Calculated properties

With DFT (r2SCAN), we obtain for the (100) facet of Sn<sub>2</sub>Nb in No. 140 (slab thickness = 10.3 Å) an average DOS within approximately ±0.2 eV of the Fermi level of 0.878 states/eV per atom.
Calculations on the (110) facet of Mn<sub>2</sub>TaHf in No. 123 (slab thickness = 6.5 Å) with hybrid DFT (HSE06) yield an average DOS within approximately ±0.2 eV of the Fermi level of 0.558 states/eV per atom, a near-E<sub>F</sub> spin polarization of -38.33 % and a largest local spin magnetic moment μ<sub>spin</sub> of 3.403 Bohr magnetons.
With DFT (r2SCAN), we obtain for the (100) facet of CoW<sub>2</sub> in No. 140 (slab thickness = 11.8 Å) an average DOS within approximately ±0.2 eV of the Fermi level of 0.877 states/eV per atom.
Calculations on the (110) facet of AgAuMg<sub>2</sub> in No. 225 (slab thickness = 9.2 Å) with DFT-PBEsol yield an average DOS within approximately ±0.2 eV of the Fermi level of 0.379 states/eV per atom.
With DFT (r2SCAN), we obtain for a freestanding sheet of SnVS<sub>2</sub>Se<sub>2</sub> in No. 6 (1L nanosheet) an average DOS within approximately ±0.2 eV of the Fermi level of 0.317 states/eV per atom, a near-E<sub>F</sub> spin polarization of 60.43 % and a largest local spin magnetic moment μ<sub>spin</sub> of 1.305 Bohr magnetons.
Calculations on Ni<sub>2</sub>LaSbN in No. 63 with MGGAC yield an average DOS within approximately ±0.2 eV of the Fermi level of 0.626 states/eV per atom.
Calculations on Ni<sub>4</sub>CoFe in No. 25 with SOGGA yield an average DOS within approximately ±0.2 eV of the Fermi level of 1.074 states/eV per atom, a near-E<sub>F</sub> spin polarization of -69.13 % and a largest local spin magnetic moment μ<sub>spin</sub> of 2.671 Bohr magnetons.
With HISS, we obtain for a (100) surface slab of NiRuW<sub>2</sub> (film thickness ca. 8 Å, Miller indices {110} in the underlying tetragonal lattice, Co substitution at the outermost Ni positions) an average DOS within approximately ±0.2 eV of the Fermi level of 0.655 states/eV per atom.
Calculations on Zn<sub>8</sub>Hf in No. 139 with r2SCAN+SOC yield an average DOS within approximately ±0.2 eV of the Fermi level of 0.315 states/eV per atom.
Calculations on the (10-10) facet of GaTi<sub>2</sub>N MAX phase (slab thickness = 10.3 Å) with hybrid DFT (HSE06) yield an average DOS within approximately ±0.2 eV of the Fermi level of 0.562 states/eV per atom.
Calculations on the (101) surface of MoPt3Cu2 in P4/mmm (8.0 Å film) with optB88-vdW yield an average DOS within approximately ±0.2 eV of the Fermi level of 0.715 states/eV per atom.
With DFT-PBEsol, we obtain for the (100) facet of Zn<sub>4</sub>Pd<sub>2</sub>Y in No. 136 (slab thickness = 3.7 Å) (remark: doubtful) an average DOS within approximately ±0.2 eV of the Fermi level of 0.616 states/eV per atom.
Calculations on SnNi<sub>2</sub>Y<sub>2</sub> in No. 127 with WC yield an average DOS within approximately ±0.2 eV of the Fermi level of 0.647 states/eV per atom.
With rev-vdW-DF2+U, we obtain for the (010) facet of FeGeOS in No. 19 (slab thickness = 7.2 Å) an average DOS within approximately ±0.2 eV of the Fermi level of 0.427 states/eV per atom, a near-E<sub>F</sub> spin polarization of 1.66 % and a largest local spin magnetic moment μ<sub>spin</sub> of 3.315 Bohr magnetons.
With DFT-PBEsol, we obtain for the (11-20) facet of VTi<sub>2</sub>C in No. 194 (slab thickness = 4.4 Å) an average DOS within approximately ±0.2 eV of the Fermi level of 0.860 states/eV per atom.
With rMS-RPBEl, we obtain for the (11-20) facet of BiSn<sub>2</sub>Au in No. 166 (slab thickness = 4.2 Å) (remark: doubtful) an average DOS within approximately ±0.2 eV of the Fermi level of 0.436 states/eV per atom.
Calculations on the (110) facet of Zn<sub>2</sub>AuLa<sub>3</sub> in No. 123 (slab thickness = 10.5 Å) with DFT-PBEsol yield an average DOS within approximately ±0.2 eV of the Fermi level of 0.941 states/eV per atom.
With HSE12s, we obtain for the (010) facet of TiSi (titanium monosilicide) in No. 63 (slab thickness = 18.6 Å) an average DOS within approximately ±0.2 eV of the Fermi level of 0.515 states/eV per atom.
Calculations on NiRu<sub>4</sub> in No. 71 with r2SCAN+rVV10 yield an average DOS within approximately ±0.2 eV of the Fermi level of 0.907 states/eV per atom.
Calculations on the (11-20) surface of Hf2AlN in R-3m (6.3 Å film) with SOGGA yield an average DOS within approximately ±0.2 eV of the Fermi level of 0.579 states/eV per atom.
With hybrid DFT (HSE06), we obtain for Ni<sub>4</sub>Pd<sub>3</sub>Co in No. 139 (remark: doubtful: the run may have ended in a false, metastable or unconverged electronic or spin state) an average DOS within approximately ±0.2 eV of the Fermi level of 0.413 states/eV per atom, a near-E<sub>F</sub> spin polarization of -49.45 % and a largest local spin magnetic moment μ<sub>spin</sub> of 2.201 Bohr magnetons.
With PBEsol+SOC, we obtain for Ni<sub>4</sub>Co<sub>3</sub>V in No. 139 an average DOS within approximately ±0.2 eV of the Fermi level of 1.183 states/eV per atom, a largest local spin magnetic moment μ<sub>spin</sub> of 1.681 Bohr magnetons and a largest absolute orbital contribution to an atom's magnetic moment of 0.088 Bohr magnetons.
Calculations on HfNbCoSi2 in C2/m with SG4 yield an average DOS within approximately ±0.2 eV of the Fermi level of 0.577 states/eV per atom.
With hybrid DFT (HSE06), we obtain for the (001) facet of GaPdSc in No. 62 (slab thickness = 11.2 Å) an average DOS within approximately ±0.2 eV of the Fermi level of 0.575 states/eV per atom.
Calculations on the (110) facet of Cu<sub>4</sub>MnSc<sub>5</sub> in No. 123 (slab thickness = 9.0 Å) with hybrid DFT (HSE06) yield an average DOS within approximately ±0.2 eV of the Fermi level of 0.634 states/eV per atom, a near-E<sub>F</sub> spin polarization of -4.28 % and a largest local spin magnetic moment μ<sub>spin</sub> of 4.170 Bohr magnetons.
With HSE12s, we obtain for Ti5In in Cmmm an average DOS within approximately ±0.2 eV of the Fermi level of 1.018 states/eV per atom.
With hybrid DFT (HSE06), we obtain for the (0001) facet of PdPt<sub>3</sub> in No. 194 (slab thickness = 7.0 Å) an average DOS within approximately ±0.2 eV of the Fermi level of 0.950 states/eV per atom.
Calculations on the (100) facet of NbHf<sub>4</sub>C<sub>5</sub> in No. 87 (slab thickness = 14.5 Å) with DFT (r2SCAN) yield an average DOS within approximately ±0.2 eV of the Fermi level of 0.191 states/eV per atom.
With DFT-PBEsol, we obtain for the (010) facet of Pd<sub>2</sub>PtLa<sub>2</sub> in No. 71 (slab thickness = 13.3 Å) an average DOS within approximately ±0.2 eV of the Fermi level of 0.757 states/eV per atom.
Calculations on PtPd3Ni4 in I4/mmm with r2SCAN+rVV10 yield an average DOS within approximately ±0.2 eV of the Fermi level of 1.195 states/eV per atom, a near-E<sub>F</sub> spin polarization of -75.82 % and a largest local spin magnetic moment μ<sub>spin</sub> of 0.953 Bohr magnetons.
With DFT (r2SCAN), we obtain for the (11-20) facet of SnY<sub>2</sub>C in No. 194 (slab thickness = 7.2 Å) (remark: doubtful) an average DOS within approximately ±0.2 eV of the Fermi level of 0.456 states/eV per atom.
With r2SCAN+D4, we obtain for the (100) facet of InLaO in No. 129 (slab thickness = 10.1 Å) an average DOS within approximately ±0.2 eV of the Fermi level of 0.212 states/eV per atom.